Calculated properties

SevenNet-l3i5 (machine-learned potential) predicts that Co2PSiY (I4mm) has a K_0 of 143 GPa.
N12 gives Cd2InLiTe4 (I-42m) an average electron effective mass of 0.12 m0.
rSCAN gives AsCaSY (R3m) a theoretical minimum direct energy gap of 1.413 eV.
r²SCAN+rVV10 gives Ba4CoFeO6 (C2/m) (remark: doubtful) a directionally averaged hole effective mass (harmonic mean) of 0.685 m0.
PBEsol+DMFT predicts that NbS3SeSn (P3m1) has a largest long-lived d-shell local moment in the paramagnetic state of 0.259 Bohr magnetons, a max. d-shell μ_inst of 1.679 Bohr magnetons and a quasiparticle mass enhancement of 1.193.
r²SCAN+D4 gives Cl3Cu (C2/m) a volume of 22 Å³/atom.
r2SCAN predicts that MgO6P2 (P-31m) has a lowest Γ-point phonon frequency excluding acoustic modes (imaginary reported as negative) of 293.7 1/cm, an orientation-averaged phonon thermal conductivity at 300 K of 36.65 W/m-K, a lattice contribution to the thermal conductivity normal to the c axis at 300 K of 47.66 W/m-K, a c-axis lattice thermal conductivity at 300 K of 14.63 W/m-K and an orientation-averaged phonon thermal conductivity at 300 K for isotopically pure material of 37.51 W/m-K.
r2SCAN predicts that Fe2MgPSi (I4mm) has a density of electronic states g(E) within roughly 0.2 eV on either side of the Fermi level of 0.714 states/eV per atom.
DD-r²SCANH gives AlO4W (C2/m) (biaxial ε_∥ = -1%, (010) plane) a theoretical E_gap of 2.9 eV.
PBEsol+SOC predicts that Mn3PtC (P-4m2) (on the lattice of Mn3PtN) has a net magnetic moment μ of 0.0 μ_B/atom.
LDA predicts that Al2Ba (Fd-3m) has a formation energy per atom of -0.3 eV per atom.
HSE06 gives Zr3HfCu2 (P4/mmm) a formation energy per atom of 0.0 eV per atom.
v2-sregTM predicts that Ti2NbZn3 (P4/mmm) has a theoretical E_gap of 0.0 eV.
r2SCAN gives CsK2ScP2O8 (P-3m1) (+2.4% uniaxial strain along [11-20]) (remark: without LO-TO splitting) a maximum zone-center phonon frequency (no LO-TO splitting) of 1160 1/cm.
r2SCAN predicts that Fe8In (I4/mmm) has a density of electronic states g(E) within roughly 0.2 eV on either side of the Fermi level of 0.710 states/eV per atom, a spin polarisation near the Fermi level of -53.86 % and a largest local magnetic moment (spin contribution) of 2.873 Bohr magnetons.
HSE06 predicts that Br4Cs2Pd (I4/mmm) has a formation energy per atom of -1.4 eV per atom.
r²SCAN+D3(BJ) gives HfSe6Zr2 (R-3) a mass density of 6.059 g/cm3, an average distance from each atom to its closest neighbor of 2.672 Å, a unit-cell parameter a of 6.536 Å, a lattice parameter c of 18.55 Å and an average distance between Zr and its 6 nearest neighbours of 2.689 Å.
PBEsol predicts that NbW2CN2 (Cm) has a formation energy per atom of -0.7 eV per atom.
r2SCAN predicts that Bi2GeS4 (R-3m) has an average electron effective mass of 0.24 m0.
SevenNet-0 (machine-learned potential) predicts that O2Ti-II (Pbcn) (uniaxially strained by +2.4% along [010], zero transverse strain) has a total energy per atom referenced to zero strain of 4.276 meV atom⁻¹ and a uniaxial stress (+ tensile, − compressive) of 5.268 GPa.
PBEsol gives Ag2Co3Cu3 (P3m1) a formation energy per atom of 0.2 eV per atom.
PBEsol predicts that Al3GaN6Y2 (P-6m2) (remark: without LO-TO splitting) has a maximum zone-center phonon frequency (no LO-TO splitting) of 744 1/cm.
PET-OMat-S (machine-learned potential) gives Nb5Ru (P4/mmm) (+1.6% uniaxial strain along [100], other dimensions held) a lowest Γ-point phonon frequency excluding acoustic modes (imaginary reported as negative) of 70.31 1/cm.
HSEsol predicts that Br6PdPt (R-3) (remark: doubtful: a missing or small moment may come from starting with too little spin, or none) has a theoretical E_gap of 0.0 eV.
GW (G₀W₀@r²SCAN) gives wurtzite BeTe (biaxial ε_∥ = +1.5%, (11-20) plane) a theoretical E_gap of 3.2 eV. As measured, unstrained BeTe (zinc blende, F-43m) has a band gap of 2.8 eV (300 K, indirect, optical reflection).
HSE06 gives CuPt-ordered InGaP2 (R3m) (+3% biaxial strain in the (10-10) plane) a theoretical minimum direct energy gap of 1.094 eV. Experimentally, unstrained InGaP2 (CuPt-ordered, R3m) has a band gap of 1.8 eV (298 K, spontaneously ordered sample, approximate value).
rVV10 gives F4MoN2 (P-1) (ε_[100] = +1.6%, uniaxial) a largest local magnetic moment (spin contribution) of 1.196 Bohr magnetons, a total energy per atom referenced to zero strain of 1.595 meV atom⁻¹ and a uniaxial stress (+ tensile, − compressive) of 2.004 GPa.
HSE06 predicts that YGaN2 (R3m) (on the lattice of ScGaN2) has a theoretical E_gap of 2.7 eV.
r²SCAN+rVV10 predicts that AuCa2Ni2 (Immm) has a density of electronic states g(E) within roughly 0.2 eV on either side of the Fermi level of 0.470 states/eV per atom.
HSE06 predicts that CdHgSSe3Zn2 (Cm) (biaxial ε_∥ = -1.5%, (001) plane) has a unit-cell parameter a of 13.55 Å, a lattice constant b of 4.054 Å, a lattice parameter c of 7.299 Å, a mass density of 5.972 g/cm3, an average distance from each atom to its closest neighbor of 2.461 Å and a minimum first-shell coordination distance d_min of Zn of 2.391 Å.
r2SCAN gives cubic AsB (F-43m) a theoretical E_gap of 1.4 eV. Experimentally, AsB (F-43m) has a band gap of 1.81 eV (cubic).
r2SCAN gives Al4InP4Sb (R3m) (ε_[11-20] = +1.5%, uniaxial) a theoretical E_gap of 0.5 eV.